Computed values

1. Ni2Cu3Al3 in P-62m, In_Al defect, 1 out of 9: BEEF-vdW substitution energy 1.30 eV
2. cubic indium digermanate, Co_In defect, 1 out of 8: hybrid DFT (HSE06) substitution energy 1.97 eV
3. A15 Mo3Pt in Pm-3n, Fe substituting for Mo, 1 in 24: hybrid DFT (HSE06) substitution energy 0.16 eV
4. Ti2V2GeSi in P4mm, Nb_V defect, 1 out of 8: r2SCAN+SOC substitution energy 0.36 eV
5. Rh2NiGa3 in P4/mmm, Al_Ga defect (14-fold site), 1 out of 12: r2SCAN+rVV10 substitution energy -0.72 eV
6. InAlPSb in P3m1, Bi_Sb defect (next to 1 Al and 3 In), 1 out of 18: optB88-vdW (remark: doubtful: it includes the strain energy of another functional's geometry) substitution energy 0.51 eV
7. MgCdZnO3 in C2/m, Ag_Mg defect, 1 out of 6: DFT (PBEsol) substitution energy 5.83 eV
8. NbTi3O8 in Pmm2, Cl_O defect (site 2 of 6), 1 out of 16: TM (remark: doubtful: it includes the strain energy of another functional's geometry) substitution energy 2.53 eV
9. SbS in P-3m1, Si_Sb defect (site 2 of 3), 1 out of 24: MACE-MPA-0+D3(BJ) (machine-learned potential) substitution energy 0.14 eV
10. β-indium(II) selenide in P6_3/mmc, Cd_In defect, 1 out of 16: HSE06+D3(BJ) (remark: doubtful: it includes the strain energy of another functional's geometry) substitution energy 1.09 eV
11. rock-salt zirconium(III) nitride, Pd_Zr defect, 1 out of 16: hybrid DFT (HSE06) (remark: doubtful) substitution energy 4.50 eV
12. molybdenum diphosphide in Cmc2_1, Lu_Mo defect, 1 out of 12: PET-OMat-S (machine-learned potential) substitution energy 0.20 eV